hybrid DFT (HSE06) predicts that HfMn$_2$O$_3$ (No. 190) has a DOS within ~0.4 eV of E$_F$ of 0.224 states/eV per atom, a spin polarization ratio near the Fermi energy of -88.55 %, a maximum local spin moment of 4.211 μB and a ΔH$_{mix}$ relative to HfO (P$\bar{6}$2m) and MnO (P$\bar{6}$2m) of -84.94 meV/atom.
hybrid DFT (HSE06) predicts that a Ti dopant on a vanadium site (Ti$_{\mathrm{V}}$) in V$_2$W$_3$N$_5$ (No. 187) (1 out of 8) (remark: doubtful: the cells may differ in a second way, such as a distortion that only some of them made, so their differences needn't come from the stated change) has a DOS within ~0.4 eV of E$_F$ of 0.272 states/eV per atom.
DFT (LDA) predicts that a Ge dopant on a Si site (Ge$_{\mathrm{Si}}$) (site 4 of 4) in ordered Zr$_{0.5}$Ti$_{0.5}$PdSi$_2$ (No. 6) (25% Ge substitution) has a DOS within ~0.4 eV of E$_F$ of 0.463 states/eV per atom.
DFT-PBEsol predicts that a neutral Sr interstitial in SrCaAg2 (Pmma) (32-atom cell) has a DOS within ~0.4 eV of E$_F$ of 0.591 states/eV per atom.
optB88-vdW gives V$_8$W$_5$ (No. 166) a DOS within ~0.4 eV of E$_F$ of 0.960 states/eV per atom.
TM gives Pt substituting for Ag in Ba4Rh2Ag (I-42d) (1 in 4) a DOS within ~0.4 eV of E$_F$ of 0.468 states/eV per atom.
DFT-PBEsol predicts that Al substituting for Si in CaPd2GeSi (I4mm) (1 in 5) has a DOS within ~0.4 eV of E$_F$ of 0.515 states/eV per atom.
DFT-PBEsol gives neutral antisite Nb on the Rh sublattice (Nb$_{\mathrm{Rh}}$) in Nb$_2$RhAu$_2$ (No. 71) (supercell size: 35 atoms) a DOS within ~0.4 eV of E$_F$ of 0.800 states/eV per atom.
HISS predicts that Hf$_2$WTiC$_4$ (No. 160) has a DOS within ~0.4 eV of E$_F$ of 0.161 states/eV per atom.
SG4 gives a C dopant on a N site (C$_{\mathrm{N}}$) (next to 3 Hf and 3 Zr) in HfZr$_2$NbN$_4$ (No. 166) (25% C substitution) a DOS within ~0.4 eV of E$_F$ of 0.300 states/eV per atom.
rVV10 gives Pt substituting for Ta in 2H-TaSe2 (P63/mmc) (1 in 8) (remark: doubtful: the cell may not be fully relaxed) a DOS within ~0.4 eV of E$_F$ of 0.485 states/eV per atom.
HSE03 predicts that Sr2Ir2GaGe (P4mm) has a DOS within ~0.4 eV of E$_F$ of 0.433 states/eV per atom.